formula	space group	method	n_max at 1550 nm
Ag1 Ga1 Mg1 Se3	C222	r²SCAN+rVV10 with the gap of HSE06, with independent particles	2.53